## InSi2 (space group R-3m)
LDA+SOC results
density of states within about 0.2 eV of the Fermi level: 0.265 states/eV per atom
mean Fermi velocity: 11.98 10⁵ m/s

## intermetallic NbNi2Al (space group P63/mmc)
WC results
density of states within about 0.2 eV of the Fermi level: 0.605 states/eV per atom

## intermetallic HfNb2Mo3 (space group Cmmm), using the TiNb2Mo3 cell parameters
LDA results
density of states within about 0.2 eV of the Fermi level: 0.911 states/eV per atom

## Rh (space group P63/mmc), +1% biaxial strain in the (0001) plane
HSE06 results
density of states within about 0.2 eV of the Fermi level: 1.120 states/eV per atom
mean Fermi velocity: 4.636 10⁵ m/s